DFT results

Task: estimate the HSEsol result for Cu substituting for Ru in W2RuNi [P4/mmm] (1 in 8).
Answer: average DOS within approximately ±0.4 eV of the Fermi level 0.433 states/eV per atom

Task: estimate the HSE06 result for Ti_Zr in scandium zirconium nitride (Sc₂ZrN₃) [P3̄m1] (1 out of 4).
Answer: average DOS within approximately ±0.4 eV of the Fermi level 0.154 states/eV per atom

Q: What does r2SCAN+D3(BJ) give for La_Ba in Ba-Ga compound BaGa₄ [I4/mmm] (1 out of 5)?
A: The average DOS within approximately ±0.4 eV of the Fermi level is 0.235 states/eV per atom.

Task: estimate the r²SCAN result for Ni_In in titanium indium sulfide (Ti₃InS₆) [R3̄] (1 out of 4).
Answer: average DOS within approximately ±0.4 eV of the Fermi level 0.540 states/eV per atom

Task: estimate the PBEsol result for neutral Oᵢ in titanium platinum selenide (Ti₃PtSe₆) [R3̄] (supercell of 30 atoms) (remark: doubtful: the average over energy may be far from the value at the Fermi level itself, and can even change the other way).
Answer: average DOS within approximately ±0.4 eV of the Fermi level 0.529 states/eV per atom

Q: What does optPBE-vdW give for Ga_As (4-fold site) in barium cobalt arsenide (BaCo₆As₄) [I4/mmm] (1 out of 16)?
A: The average DOS within approximately ±0.4 eV of the Fermi level is 0.808 states/eV per atom.

Task: estimate the AM05 result for cesium iron phosphide (CsFe₂P₂) [I4/mmm].
Answer: average DOS within approximately ±0.4 eV of the Fermi level 0.885 states/eV per atom

Task: estimate the HSE06 result for neutral Hf_Pt (site 2 of 3) in Ca-Hf-Pt-Ga compound Ca₂HfPt₄Ga₃ [P4̄m2] (supercell of 30 atoms).
Answer: average DOS within approximately ±0.4 eV of the Fermi level 0.462 states/eV per atom

Q: What does r2SCAN+SOC give for Sr_In in B1 indium monoselenide (1 out of 16)?
A: The average DOS within approximately ±0.4 eV of the Fermi level is 0.418 states/eV per atom.

Task: estimate the r²SCAN result for Ga_Al (13-fold site) in La-Ir-Pd-Al compound LaIr₂PdAl₄ [R3̄m] (1 out of 16).
Answer: average DOS within approximately ±0.4 eV of the Fermi level 0.372 states/eV per atom

Task: estimate the BEEF-vdW result for lutetium scandium hafnium nitride (Lu₂ScHfN₄) [Cmmm].
Answer: average DOS within approximately ±0.4 eV of the Fermi level 0.158 states/eV per atom

Q: What does r²SCAN give for the Ti-Ta compound Ti₂Ta [P2₁/m]?
A: The average DOS within approximately ±0.4 eV of the Fermi level is 1.315 states/eV per atom.

Q: What does PBEsol give for Ga_Zn in scandium cobalt zinc germanide (ScCo₂ZnGe₂) [P3̄m1] (1 out of 6)?
A: The average DOS within approximately ±0.4 eV of the Fermi level is 0.653 states/eV per atom.

Task: estimate the HSE06 result for vanadium on the aluminum site in FeSi-type PtAl (1 out of 32).
Answer: average DOS within approximately ±0.4 eV of the Fermi level 0.123 states/eV per atom

Task: estimate the r²SCAN result for Bi_Si (next to 5 Ir and 4 Ta) in tantalum iridium silicide (TaIrSi) [P2₁/m] (1 out of 12).
Answer: average DOS within approximately ±0.4 eV of the Fermi level 0.353 states/eV per atom

Q: What does r2SCAN+SOC give for neutral Va_Sr in Sr-Ca-Ga compound SrCaGa₄ [F4̄3m] (supercell of 48 atoms) (remark: doubtful)?
A: The average DOS within approximately ±0.4 eV of the Fermi level is 0.506 states/eV per atom.

Q: What does PBEsol give for Al_Ni in Mn-Ni-Sn compound MnNiSn [F4̄3m] (1 out of 8) (remark: doubtful)?
A: The average DOS within approximately ±0.4 eV of the Fermi level is 0.483 states/eV per atom.

Q: What does r2SCAN+SOC give for neutral Pt_Bi (site 1 of 2) in Sr-Pt-Bi compound Sr₈PtBi₅ [I4̄] (supercell of 28 atoms)?
A: The average DOS within approximately ±0.4 eV of the Fermi level is 0.344 states/eV per atom.

Task: estimate the r²SCAN result for V2MnCo9 [P4/mmm] (remark: doubtful).
Answer: average DOS within approximately ±0.4 eV of the Fermi level 0.845 states/eV per atom, spin polarisation near the Fermi level -53.08 % and maximum local spin moment 3.133 Bohr magnetons

Q: What does PBEsol+SOC give for IrAu8 [I4/mmm]?
A: The average DOS within approximately ±0.4 eV of the Fermi level is 0.579 states/eV per atom.

Q: What does r²SCAN give for B27 titanium monosilicide?
A: The average DOS within approximately ±0.4 eV of the Fermi level is 0.373 states/eV per atom.

Q: What does PBEsol give for terbium molybdenum silicide (Tb₂Mo₃Si₄) [P2₁/c]?
A: The average DOS within approximately ±0.4 eV of the Fermi level is 1.679 states/eV per atom, the spin polarisation near the Fermi level is -72.55 % and the maximum local spin moment is 5.950 Bohr magnetons.

Task: estimate the r²SCAN result for neutral Nᵢ in lanthanum palladium aluminum silicide (La₃PdAl₃Si₂) [P31m] (supercell of 27 atoms).
Answer: average DOS within approximately ±0.4 eV of the Fermi level 0.418 states/eV per atom

Q: What does PBEsol give for a neutral Ge vacancy in Y2Ge2Bi [P4/mbm] (30-atom cell)?
A: The average DOS within approximately ±0.4 eV of the Fermi level is 0.526 states/eV per atom.